CaHgBr2 (R-3m)
functional: MVS
mh* (harmonic average over directions): 1.120 m0

Mn8Si (I4/mmm), neutral manganese-site vacancy (next to 11 Mn and 1 Si), Mn-rich limit, 27-atom supercell
functional: MACE-MPA-0 (machine-learned potential)
formation energy: 2.04 eV